Computed values

V<sub>2</sub>InC (P6<sub>3</sub>/mmc) | GGA-PBEsol | density of states within about 0.4 eV of the Fermi energy: 0.664 states/eV per atom
MnSnNi<sub>6</sub> (P4/mmm), superlattice with a 1 + 1 repeat | LDA (VWN) | density of states within about 0.4 eV of the Fermi energy: 1.109 states/eV per atom | spin polarization near E<sub>F</sub>: 16.64 % | largest atomic spin magnetic moment: 2.882 Bohr magnetons
ZrCoGe (Pnma) | r²SCAN | density of states within about 0.4 eV of the Fermi energy: 0.667 states/eV per atom
Au<sub>3</sub>InBi<sub>2</sub> (I4/mmm) | GGA-PBEsol | density of states within about 0.4 eV of the Fermi energy: 0.487 states/eV per atom
Ti<sub>8</sub>VMo (P4/m), superlattice with a 1 + 1 repeat | revTPSS | density of states within about 0.4 eV of the Fermi energy: 1.743 states/eV per atom
SrAgAu<sub>4</sub> (P-6m2) | MS-B86bl | density of states within about 0.4 eV of the Fermi energy: 0.353 states/eV per atom
Pt<sub>2</sub>Al (I4/mmm) | WC | density of states within about 0.4 eV of the Fermi energy: 0.351 states/eV per atom
W<sub>2</sub>Pt<sub>2</sub>AlCu (P4mm), superlattice with a 1 + 1 repeat | MS2 | density of states within about 0.4 eV of the Fermi energy: 0.567 states/eV per atom
LaCePt<sub>8</sub> (P4/mmm), superlattice with a 1 + 1 repeat | GGA-PBEsol | density of states within about 0.4 eV of the Fermi energy: 1.327 states/eV per atom | Voigt–Reuss–Hill shear modulus: 28.61 GPa | Hill-averaged Young's modulus: 81.52 GPa | Poisson's ratio (Voigt–Reuss–Hill average): 0.424 | longitudinal wave speed c<sub>L</sub> in a polycrystal: 3.616 km/s | transverse sound velocity v<sub>t</sub> of the polycrystalline aggregate: 1.310 km/s
Mo<sub>2</sub>AsP (Pmm2), superlattice with a 2 + 2 repeat | OFR2 | density of states within about 0.4 eV of the Fermi energy: 0.455 states/eV per atom
IrPtAl2 (R-3m), 4 + 4 superlattice | GGA-PBEsol | density of states within about 0.4 eV of the Fermi energy: 0.364 states/eV per atom
RuInSn (P4/nbm), superlattice with a 2 + 2 repeat | r²SCAN | density of states within about 0.4 eV of the Fermi energy: 0.522 states/eV per atom